Calculated properties

hydroxylated (101) face of α-cristobalite SiO$_{2}$ with 4.9 OH nm⁻² present as single silanols, band of the Si-O stretch of O bonded to Si and Y (the higher in wavenumber of 2 such; one mode per cell) at the reacting site before the step Y-O-H* + HfCl4 → Y-O-HfCl3* + HCl (earlier: YCp3 binds at O-H and loses Cp as CpH, then H2O replaces the grafted group's Cp with OH, releasing CpH (twice)), supercell cross-section 1.6 nm²
functional: r²SCAN+rVV10
remark: not checked against measurements; one OH had gained or lost an atom beforehand, which the equation doesn't show; noisy force constants
IR intensity per cell with the field normal to the surface: 380 km/mol

N on O's site near the interface of amorphous Al2O3 on amorphous InGaZn4O7, 0.0 Å into the amorphous Al2O3 from interface 1, at a site bonded to 2 Al + 2 Zn
functional: DFT-HSE06
remark: one site in one model; shallow levels aren't counted; includes a wider rearrangement of the stack; a more oxidized form may be more stable
stable charge state at the a-InGaZn$_{4}$O$_{7}$ VBM: 3 e
q(E$_{F}$ = E$_{CBM}$), a-InGaZn$_{4}$O$_{7}$: -1 e